MACE-MPA-0 (machine-learned potential) predicts that Sr4PbSe5 [I4/m] has a bulk modulus of 44 GPa.
LDA predicts that NaRb2TeH [P4/mmm] has a formation energy from the elements of -0.66 eV/atom.